| crystal | case | method | remark | length of the shortest bond from chlorine to surface cobalt [angstrom] | d_max(Cl–Co) to the surface [angstrom] | z coordinate relative to the highest non-hydrogen atom of the slab without adsorbate [angstrom] |
|---|---|---|---|---|---|---|
| bare Co(0001) | Cl atom (bonded to 3 Co of the surface; one of 3 alike) of reacted PCl3 (split into P (on Co) and 3 × Cl (on Co)), coverage 1.19 per nm² | r2SCAN+rVV10 | other products may be lower | 2.32 | 2.34 | 1.9 |